Calculated properties

Crystal & Case & Functional & Remark & Electric quadrupole coupling constant C_Q of the O-17 nucleus [MHz] & Asymmetry η$_Q$ of the quadrupole coupling tensor \\
\hline
amorphous InGaZnO4 of low density (5.24 g/cm³) & O atom (bonded to 2 In and 1 Ga; 3.48 Å from the defect) at interstitial H (charge -1; as H on metal; nearest metals Zn at 1.6 Å, Zn at 1.7 Å, Ga at 3.0 Å, In at 3.1 Å and Zn at 3.1 Å) & r²SCAN & such values missed their lab check; a learned potential made the glass; usually not the lowest form at this charge; includes a lasting rearrangement of the glass & 4.82 & 0.55 \\